Simulation summary

According to r2SCAN-D4//PBE0-D3(BJ), the gas-phase reaction TaCl5 + H2O → TaCl4(OH) + HCl (remark: not checked against measurements; the barrier from the reactants' complex may be much higher) has an activation enthalpy at 298 K (one step, from separated reactants) of -3.6 kJ/mol.
According to r2SCAN-D4//PBE0-D3(BJ), the gas-phase reaction As(OEt)3 → As(OH)(OEt)2 + C2H4 (remark: not checked against measurements) has an activation enthalpy at 298 K (one step) of 227.8 kJ/mol.
At the PBE0-D3(BJ)//ωB97X-D3(BJ) level, the vapor-phase conversion of SiH3N(CH3)2 and CH3 into SiH2N(CH3)2 and CH4 by an abstraction mechanism (remark: the same calculation in ωB97M-V missed its lab check on activation energies) shows an activation enthalpy at 298 K (from separated reactants, doublet path) of 14.3 kJ/mol.
According to r2SCAN-D4//ωB97X-D3(BJ), the exchange reaction SiH3N(CH3)2(g) + SiH2I2(g) → SiH3I(g) + SiH2IN(CH3)2(g) (remark: not checked against measurements) has an activation enthalpy at 298 K (from separated reactants, singlet path) of 46.9 kJ/mol.
At the r2SCAN-D4//PBE0-D3(BJ) level, the gas-phase reaction Se(NEtMe)2 → SeH(NEtMe) + MeN=CHMe (remark: not checked against measurements) shows an activation enthalpy at 298 K (one step) of 145.8 kJ/mol.
At the ωB97M-V//PBE0-D3(BJ) level, the gas-phase reaction La(NMe2)3 + NH3 → La(NH2)(NMe2)2 + HNMe2 (remark: not checked against measurements; the saddle lies below the separated products; the reactants first form a complex; the barrier from the reactants' complex may be much higher) shows an activation enthalpy at 298 K (one step, from separated reactants) of -35.2 kJ/mol, a Gibbs energy of activation at 298 K and 1 bar (one step, from separated reactants) of 7 kJ/mol, a Gibbs energy of activation at 500 K and 1 bar (one step, from separated reactants) of 37 kJ/mol and a Gibbs energy of activation at 700 K and 1 bar (one step, from separated reactants) of 66 kJ/mol.
According to PW6B95-D3(BJ)//ωB97X-D3(BJ), the gas-phase reaction Si(CH3)3(NHSi(CH3)3) + C6H5OH → Si(CH3)3(OC6H5) + Si(CH3)3(NH2) (second reactant: a molecular model of a phenolic hydroxyl; surface modeled: an oxidised carbon mask, or a resist) (remark: not checked against measurements; part of the path wasn't followed, so the barrier may be higher) has an activation enthalpy at 298 K (from separated reactants, singlet path) of 77.4 kJ/mol.
According to ωB97M-V//PBE0-D3(BJ), the gas-phase reaction Ti(C5Me5)(OMe)3 → Ti(C5Me5)H(OMe)2 + HCHO (remark: not checked against measurements) has an activation enthalpy at 298 K (one step) of 228.2 kJ/mol, a Gibbs energy of activation at 298 K and 1 bar (one step) of 235 kJ/mol, a Gibbs energy of activation at 500 K and 1 bar (one step) of 238 kJ/mol and a Gibbs energy of activation at 700 K and 1 bar (one step) of 239 kJ/mol.
According to ωB97M-V//PBE0-D3(BJ), the gas-phase reaction VCp2 + HF → VCpF + CpH (remark: not checked against measurements; the saddle lies below the separated products; the barrier from the reactants' complex may be much higher) has an activation enthalpy at 298 K (one step, from separated reactants) of 66.0 kJ/mol, a Gibbs energy of activation at 298 K and 1 bar (one step, from separated reactants) of 98 kJ/mol, a Gibbs energy of activation at 500 K and 1 bar (one step, from separated reactants) of 121 kJ/mol and a Gibbs energy of activation at 700 K and 1 bar (one step, from separated reactants) of 144 kJ/mol.
At the PW6B95-D3(BJ)//ωB97X-D3(BJ) level, the gas-phase reaction HfCl4 + cyclo[OSiH2OSiH2] → Hf(OSiH2OSiH2Cl)Cl3 (second reactant: a molecular model of a siloxane ring of two Si; surface modeled: silica) (remark: not checked against measurements) shows an activation enthalpy at 298 K (from separated reactants, singlet path) of -48.5 kJ/mol.
At the r2SCAN-D4//PBE0-D3(BJ) level, the gas-phase reaction Al(C2H5)Br2 → AlHBr2 + C2H4 (remark: the same calculation in ωB97M-V missed its lab check on main-group barriers; the saddle lies below the separated products) shows an activation enthalpy at 298 K (one step) of 135.8 kJ/mol.
At the CCSD(T)//PBE0-D3(BJ) level, the gas-phase reaction MoCpH(CO)3 + NH3 → MoCp(NH2)(CO)3 + H2 (remark: not checked against measurements; the barrier from the reactants' complex may be much higher) shows an activation enthalpy at 298 K (one step, from separated reactants) of 274.1 kJ/mol.
At the ωB97M-V//PBE0-D3(BJ) level, the gas-phase reaction Hf(OtBu)4 + NH3 → Hf(NH2)(OtBu)3 + tBuOH (remark: not checked against measurements; the saddle lies below the separated products; the barrier from the reactants' complex may be much higher) shows an activation enthalpy at 298 K (one step, from separated reactants) of 28.2 kJ/mol, a Gibbs energy of activation at 298 K and 1 bar (one step, from separated reactants) of 90 kJ/mol, a Gibbs energy of activation at 500 K and 1 bar (one step, from separated reactants) of 133 kJ/mol and a Gibbs energy of activation at 700 K and 1 bar (one step, from separated reactants) of 174 kJ/mol.
According to ωB97M-V//PBE0-D3(BJ), the gas-phase reaction SeBr2 + NH3 → SeBr(NH2) + HBr (remark: not checked against measurements; the barrier from the reactants' complex may be much higher) has an activation enthalpy at 298 K (one step, from separated reactants) of 31.0 kJ/mol, a Gibbs energy of activation at 298 K and 1 bar (one step, from separated reactants) of 76 kJ/mol, a Gibbs energy of activation at 500 K and 1 bar (one step, from separated reactants) of 108 kJ/mol and a Gibbs energy of activation at 700 K and 1 bar (one step, from separated reactants) of 140 kJ/mol.
According to CCSD(T)//ωB97X-D3(BJ), the exchange reaction WF6(g) + SiH2Cl2(g) → WClF5(g) + SiH2ClF(g) (remark: not checked against measurements; its basis overbinds saddles with such heavy atoms, so the barrier is probably too low) has an activation enthalpy at 298 K (from separated reactants, singlet path) of 120.4 kJ/mol.
According to ωB97M(2)//PBE0-D3(BJ), the gas-phase reaction Ti(OiPr)4 + SiH4 → TiH(OiPr)3 + SiH3(OiPr) (remark: not checked against measurements; the saddle lies below the separated products; a lower saddle may have been missed) has an activation enthalpy at 298 K (one step, from separated reactants) of 52.7 kJ/mol.